First-principles data

Task: estimate the LAK ΔSCF on r²SCAN geometries result for an O atom (neighbours Ga at 1.83 Å (which has 4 O), Ga at 1.84 Å (4 O), In at 2.32 Å (5 O); 2.65 Å from the defect) at interstitial H (charge -1; as H on metal; nearest metals Zn at 1.7 Å, In at 1.9 Å, Zn at 3.2 Å, Ga at 3.3 Å and Ga at 3.3 Å) in amorphous In-Ga-Zn-O (In:Ga:Zn = 1:1:2) (remark: not checked against measurements; a learned potential made the glass; usually not the lowest form at this charge; without the cell's charged background, about 0.2 eV higher per unit of positive charge).
Answer: core-level O 1s binding-energy shift (relative to its element's mean in the defect-free film) 0.19 eV